First-principles data

Ga8RhSc2(101) slab (space group P4/mmm, #123)
functional: DFT-r2SCAN
work function: 4.13 eV

Mo4W4V3 (space group I4/mmm, #139)
functional: DFT-r2SCAN
bulk modulus: 268 GPa